Calculated properties

When thermal ALD of Ni2Al3 on Al-terminated Ni2Al3(10-11) using Ni(Me-amd)2 followed by Al(CH3)2Cl and then H2 (doses: 10 Pa for 2 s then 100 Pa for 10 s then 100 Pa for 10 s, with 5 s purges, Me-amd: N,N'-dimethylacetamidinate) is calculated with a mean-field microkinetic model on r2SCAN+rVV10//rev-vdW-DF2 (worse than guessing on published processes) (remark: this model missed its lab check; growth from the precursor alone may be false; the precursor already loosens a ligand as it lands; the model has no sink for the precursor's carbon, so any that stays limits growth; saturation is unsure, as dense layers rebuild the surface; no growth of Ni2Al3, with solid AlN favoured; that may be false, as this functional puts deposition too far uphill), the net Al growth per cycle (100 °C) is 0.00 atoms/nm² and the net Ni growth per cycle (100 °C) is 0.061 atoms/nm². We ran a mean-field microkinetic model on optB88-vdW//rev-vdW-DF2 (worse than guessing on published processes) on thermal ALD of CoAl on Al/Co-terminated CoAl(110) from Co(EtCp)2, then Al(CH3)2Cl, then H2 (doses: 10 Pa for 2 s then 100 Pa for 10 s then 100 Pa for 10 s, with 5 s purges) (remark: this model missed its lab check; the model has no sink for the precursor's carbon, so any that stays limits growth; no growth of CoAl; that may be false, as this functional puts deposition too far uphill; not yet steady) and found that its net Al growth per cycle (100 °C) is 0.0066 atoms/nm² and its net Co growth per cycle (100 °C) is 0.0066 atoms/nm². When thermal ALD of CuAl2 on Al-terminated θ-CuAl2(001) from Cu(P(CH3)3)(acac), then Al(CH3CH(CH2)CH3)3 (doses: 10 Pa for 2 s then 100 Pa for 10 s, with 5 s purges, acac: acetylacetonate) is calculated with a mean-field microkinetic model on r2SCAN+rVV10//rev-vdW-DF2 (worse than guessing on published processes) (remark: this model missed its lab check; the precursor already loosens a ligand as it lands; the model has no sink for the precursor's carbon, so any that stays limits growth; saturation is unsure, as dense layers rebuild the surface; no growth of CuAl2, with solid C favoured; that may be false, as this functional puts deposition too far uphill; the co-reactant alone keeps depositing its own metal), the net Al growth per cycle (300 °C) is 0.00 atoms/nm² and the net Cu growth per cycle (300 °C) is 0.00 atoms/nm². When thermal ALD of ZrAl3 on Al-terminated D023-ZrAl3(110) from Zr(CH3O)(MeCp)2(CH3), then AlCl3, then H2 (doses: 10 Pa for 2 s then 100 Pa for 10 s then 100 Pa for 10 s, with 5 s purges) is calculated with a mean-field microkinetic model on r2SCAN+rVV10//rev-vdW-DF2 (worse than guessing on published processes) (remark: this model missed its lab check; the model has no sink for the precursor's carbon, so any that stays limits growth; no growth of ZrAl3, with solid ZrC favoured; that may be false, as this functional puts deposition too far uphill; not yet steady), the net Al growth per cycle (200 °C) is -0.022 atoms/nm² and the net Zr growth per cycle (200 °C) is 0.00 atoms/nm². We ran a mean-field microkinetic model on RPBE//rev-vdW-DF2 (worse than guessing on published processes) on thermal ALD of CuAl on Al/Cu-terminated η2-CuAl(001) (axes b < c < a) from Cu(dmap)2, then Al(CH3)3, then H2 (doses: 10 Pa for 2 s then 100 Pa for 10 s then 100 Pa for 10 s, with 5 s purges, dmap: 1-dimethylamino-2-propoxide) (remark: this model missed its lab check; growth from the precursor alone may be false; the precursor already loosens a ligand as it lands; the model has no sink for the precursor's carbon, so any that stays limits growth; saturation is unsure, as dense layers rebuild the surface; unlimited, CVD-like growth from an endless supply of gas, off the film's composition, with solid C favoured) and found that its net Al growth per cycle (200 °C) is 0.058 atoms/nm², its net Cu growth per cycle (200 °C) is 1.6 atoms/nm², its net Al growth per cycle (300 °C) is 27 atoms/nm², its net Cu growth per cycle (300 °C) is 77 atoms/nm², its net Al growth per cycle (400 °C) is 1100 atoms/nm² and its net Cu growth per cycle (400 °C) is 2800 atoms/nm². When thermal ALD of Al3Sc on Al/Sc-terminated Al3Sc(111) from Sc(N(CH3)2)3, then Al(CH3CH(CH2)CH3)3 (doses: 10 Pa for 2 s then 100 Pa for 10 s, with 5 s purges) is calculated with a mean-field microkinetic model on optB88-vdW//rev-vdW-DF2 (worse than guessing on published processes) (remark: this model missed its lab check; growth from the precursor alone may be false; the model has no sink for the precursor's carbon, so any that stays limits growth; saturation is unsure, as dense layers rebuild the surface; the cycles deposit an excess of the co-reactant's metal, with solid AlN favoured; the co-reactant alone keeps depositing its own metal; not yet steady), the net Al growth per cycle (300 °C) is 5400 atoms/nm², the net Sc growth per cycle (300 °C) is 0.00 atoms/nm², the net Al growth per cycle (400 °C) is 43000 atoms/nm² and the net Sc growth per cycle (400 °C) is 0.0053 atoms/nm². We ran a mean-field microkinetic model on r2SCAN+rVV10//rev-vdW-DF2 (worse than guessing on published processes) on thermal ALD of NiAl on Al-terminated NiAl(100) from Ni(dmap)2, then Al(CH3)3 (doses: 10 Pa for 2 s then 100 Pa for 10 s, with 5 s purges, dmap: 1-dimethylamino-2-propoxide) (remark: this model missed its lab check; growth from the precursor alone may be false; the precursor already loosens a ligand as it lands; the model has no sink for the precursor's carbon, so any that stays limits growth; saturation is unsure, as dense layers rebuild the surface; no growth of NiAl, with solid C favoured; that may be false, as this functional puts deposition too far uphill; not yet steady; a gap in growth may be false, as a full layer can jam in the model) and found that its net Al growth per cycle (200 °C) is 0.013 atoms/nm² and its net Ni growth per cycle (200 °C) is 0.00 atoms/nm².